Ba2MgB2O6 (space group R-3m)
functional: r2SCAN, harmonic
frequency of the lowest-lying optic mode at the Brillouin-zone centre (r²SCAN, imaginary taken as negative): 62 cm^-1
highest q = 0 phonon frequency from the analytic part of the r2SCAN dynamical matrix: 1228 cm^-1
minimum r2SCAN phonon frequency at cell-doubling zone-boundary points (negative if imaginary): 47 cm^-1
r2SCAN imaginary soft-mode frequency (most negative value, 0 if none): 0 cm^-1
maximum phonon frequency (r2SCAN): 1330 cm^-1
r2SCAN phonon frequency averaged over all modes: 458 cm^-1

rock salt lithium fluoride
functional: DD-RSH-CAM
computed excess of the smallest direct bandgap over the fundamental bandgap at the DD-RSH-CAM level: 0.00 eV

RhFeSrNaO6 (space group R3)
functional: r2SCAN+U
cell volume per atom: 12 Å³ per atom

Hg2MoP2S2 (space group P3m1)
functional: r2SCAN+rVV10
G-modulus: 19.5 GPa
Young's modulus E: 50.7 GPa

TiMnO4 (space group Pmn21)
functional: r2SCAN+U
computed energy band gap: 1.5 eV

Ra2SiS4 (space group Pnma)
functional: r2SCANh
cell volume per atom: 29 Å³ per atom

La2ZnRhO6 (space group P21/c)
functional: r2SCAN
remark: the magnetic order is undecided
site magnetic moment (max.): 0.52 μB
net magnetization: 0.09 T
energy gain of the FM state over the most stable alternative spin configuration: 1 meV per magnetic atom

CaBeSiS4 (space group I-4)
functional: PBE
E_form: -1.2 eV per atom

Al2Si3O8(OH)2·H2O (space group P1)
functional: r2SCAN+D4, at 300 K with vibrations
equilibrium volume at 300 K (r2SCAN + phonons): 10.08 Å³ per atom

BiMn2Sr2As3 (space group Imm2)
functional: r2SCAN
calculated density: 5.96 g cm⁻³
formation energy with respect to competing phases: 18 meV atom⁻¹
atomization energy per atom: 3.50 eV per atom

CaB4O7 (space group Pmn21)
functional: r2SCAN
calculated density: 3.35 g cm⁻³
formation energy with respect to competing phases: 6 meV atom⁻¹
atomization energy per atom: 6.69 eV per atom

Al2Cs3H5 (space group Cmmm)
functional: HSE06
E_form: -0.2 eV per atom

Ti5WSi4 (space group P4/m)
functional: r2SCAN
magnetization M: 0.0 μB/atom

MoGeSi (space group Pnma)
functional: r2SCAN
computed energy band gap: 0.0 eV

Ni2ZrP2 (space group I4/mmm)
functional: PBE
cell volume per atom: 13 Å³ per atom

Cd3Cs2GeAs4 (space group C222)
functional: r2SCAN+rVV10
magnetization M: 0.0 μB/atom